Calculated properties

According to DD-RSH-CAM with spin-orbit coupling, Tl2HgSiTe4 in I-42m has a calculated bandgap difference (lowest direct − fundamental, DD-RSH-CAM) of 0.05 eV. At the r2SCAN+rVV10 level, orthorhombic InGeAs in Imm2, #44 shows a V/N of 26 Å³ per atom.